Simulation summary

formula	system	theory	remark	result
wurtzite AlN (11-20) slab model (space group P63mc, 10 cation layers, no substrate)	HF adsorbed on both faces, 3 per 27 Å² on each	r²SCAN+rVV10	not checked against measurements	longitudinal surface stress along the 4.97 Å edge of the surface cell (negative if compressive) -4.33 N/m; in-plane surface stress normal to the 4.97 Å lattice vector (positive = tensile) -0.84 N/m; absolute in-plane shear surface stress parallel to the 4.97 Å cell edge 0.42 N/m
CO loss from the weakly bound gas-phase complex Fe(C2H4)(CO)4⁻ to give Fe(C2H4)(CO)3⁻	-	ωB97M-V//ωB97X-D3(BJ)	not checked against measurements; the double hybrid and the other functionals disagree	energy of dissociation at 0 K 0.42 eV
a-HfO2 (6.7 OH/nm²)	reaction O-H* + MoCl5 → O-MoCl4* + HCl at a full inhibitor layer of butanethiol (bound by BuSH + OH* → C4H9S* + H2O; 3.3 per nm²), 1.19 nm² of surface per supercell	HSE06-D3(BJ)//r²SCAN+rVV10	not checked against measurements; from a constrained structure, not a true saddle; one patch of a glass that a learned potential made; the products lie above the transition state	transition-state energy referenced to the reactants at infinite separation -0.19 eV; ΔETS = ETS(with inhibitor) − ETS(without inhibitor), best site on each surface 2.17 eV
initially bare GaN(10-10), after adsorbing 9.1 HF per nm²	removal of one surface atom as GaF3(g), 0.99 nm² cell	RPBE//r²SCAN+rVV10	not checked against measurements; a rebuilt layer, which a real surface needn't reach; an upper bound	ΔE_removal at the most favorable site found, with any ligands drawn from the surface 1.64 eV